Computed values

Task: estimate the optB86b-vdW result for tetragonal MnFePd₆ intermetallic (No. 123).
Answer: density of states within about 0.2 eV of the Fermi level 0.737 states/eV per atom, spin polarisation near the Fermi level -11.80 % and largest spin moment on one atom 3.794 μB

Task: estimate the RPBE result for trigonal GePbCSn (No. 156) ((0001)-plane biaxial strain: -1.5%) (remark: doubtful).
Answer: density of states within about 0.2 eV of the Fermi level 0.293 states/eV per atom and mean Fermi velocity 3.519 10⁵ m/s

Q: What does DFT-r2SCAN give for CuZnBiS4 (I-4) (at 0.5 GPa) (remark: doubtful)?
A: The density of states within about 0.2 eV of the Fermi level is 0.225 states/eV per atom.

Q: What does LAK give for orthorhombic ordered W₀.₅Mo₁.₅N (No. 44)?
A: The density of states within about 0.2 eV of the Fermi level is 0.515 states/eV per atom.